crystal & symmetry & theory & remark & calculated insulating-spin bandgap [eV] \\
\hline
CeEuF$_{6}$ & Amm2, no. 38 & r2SCAN & - & 4.67 \\
Cd$_{2}$Cs$_{3}$F$_{9}$K & P$\bar{3}$m1, no. 164 & r2SCAN & - & 5.54 \\
CsNpS$_{3}$ & Pm$\bar{3}$m, no. 221 & r2SCAN+rVV10 & - & 1.43 \\
Ba$_{4}$O$_{12}$RhTi$_{3}$ & P3m1, no. 156 & r2SCAN & - & 1.72 \\
InO$_{5}$V$_{2}$ & Cmcm, no. 63 & r2SCAN+U & - & 4.50 \\
Ba$_{2}$IrNdO$_{6}$ & Fm$\bar{3}$m, no. 225 & r2SCAN & 4f levels left out & 3.42 \\
Cu$_{3}$F$_{6}$K & P1, no. 1 & r2SCAN & - & 2.96 \\
Mn$_{3}$RhSe$_{6}$ & R3, no. 146 & r2SCAN & - & 0.81 \\
Li2UTi2S6 & C2/m & r2SCAN & - & 2.18 \\
C$_{40}$H$_{24}$F$_{4}$N$_{2}$O$_{8}$Ru$_{2}$ & P$\bar{1}$, no. 2 & r2SCAN+rVV10 & - & 1.06 \\
Am$_{2}$BrF$_{4}$ & R$\bar{3}$m, no. 166 & r2SCAN & - & 6.00 \\
Au$_{3}$CsF$_{12}$Na$_{4}$ & Im$\bar{3}$, no. 204 & r2SCAN & - & 2.80 \\